crystal & space group & case & method & remark & highest-frequency Γ mode without LO–TO splitting [cm⁻¹] & measured \\
\hline
Nb3Pd & #223 & same cell size and shape as V3Pd & PET-OMAD-S (machine-learned potential) & without LO-TO splitting & 361 & - \\
YMn2Ga2C & #123 & - & MACE-MPA-0 (machine-learned potential) & without LO-TO splitting & 480 & - \\
RuAgZnSn & #216 & same cell size and shape as RuRhZnSn & HSEsol & doubtful: differences from other cells or methods may come from unequal k-meshes, smearings or other settings; without LO-TO splitting & 214 & - \\
Hf4VRu & #123 & - & PBEsol & not the ground state; without LO-TO splitting & 187 & - \\
MgTiN2 & I41/amd & - & r²SCAN & without LO-TO splitting & 605 & - \\
Cd5ZnSTe5 & P3m1 & - & PET-OMat-S (machine-learned potential) & without LO-TO splitting & 256 & - \\
arsenic(III) selenide (As2Se3) & #12 & -1.5% [010] uniaxial strain & r²SCAN+D3(BJ) & without LO-TO splitting & 256 & - \\
Cr3Ge & #221 & - & r²SCAN & without LO-TO splitting & 298 & - \\
Mg2SeTe & R-3m & at 4 GPa & r²SCAN & without LO-TO splitting & 327 & - \\
MgY2SnO6 & #148 & - & PBEsol & without LO-TO splitting & 649 & - \\
Ga7P3As4 & #160 & - & r²SCAN & without LO-TO splitting & 377 & - \\
TiAuZnAl & #47 & - & r²SCAN & without LO-TO splitting & 337 & - \\
ordered ZnS0.2Se0.8 & #160 & - & PBEsol & without LO-TO splitting & 315 & - \\
zinc tin trioxide (ZnSnO3) & #38 & - & PBEsol & without LO-TO splitting & 720 & - \\
ZrNbWAl9 & Fmm2 & - & PBEsol & without LO-TO splitting & 380 & - \\
Hf2TaInC & #123 & - & PBEsol & without LO-TO splitting & 687 & - \\
Ta3W2N5 & #187 & - & PBEsol & without LO-TO splitting & 614 & - \\
potassium calcium bromide (KCaBr3) & #63 & -2.25% (001) biaxial strain, out-of-plane dimension fixed & r²SCAN & without LO-TO splitting & 227 & - \\
Ag4NiAu & #123 & - & MACE-MPA-0 (machine-learned potential) & without LO-TO splitting & 176 & - \\
Ca3MgCu2 & #123 & +1% (100) biaxial strain, out-of-plane dimension fixed & PET-OMat-S (machine-learned potential) & without LO-TO splitting & 189 & - \\
LiBa4AgC2O10 & I-42m & - & HSE06 & without LO-TO splitting & 1475 & - \\
Pd7Sn & #225 & - & HSEsol & without LO-TO splitting & 233 & - \\
rock-salt zirconium monocarbide & #225 & under uniaxial strain of +2% in the [111] direction, other dimensions fixed & HSEsol & without LO-TO splitting & 422 & unstrained ZrC (Fm-3m): zone-centre TO phonon 13 THz (zone-centre optical mode, TO and LO not distinguished) \\
WSe3 & Im-3 & -3% biaxial strain in the (001) plane & GFN1-xTB (tight binding) & without LO-TO splitting & 325 & - \\
Ba2CoSn & #160 & - & PBEsol & without LO-TO splitting & 198 & - \\
Li5AgCu4 & Cmmm & - & HSE06 & without LO-TO splitting & 426 & - \\
TiPt3 & #139 & - & MACE-MPA-0 (machine-learned potential) & without LO-TO splitting & 182 & - \\
potassium trithioantimonate(III) (K3SbS3) & #160 & - & PBEsol & without LO-TO splitting & 332 & - \\
Nb4Rh4Sn3Sb & #215 & - & PBEsol & without LO-TO splitting & 227 & - \\
NaCl2 & I4/mmm & - & r²SCAN+D4 & without LO-TO splitting & 465 & - \\
Au3ZnAl2 & #123 & - & HSE06 & without LO-TO splitting & 264 & - \\
AuNO2F6 & #10 & - & SevenNet-0+D3(BJ) (machine-learned potential) & without LO-TO splitting & 2460 & - \\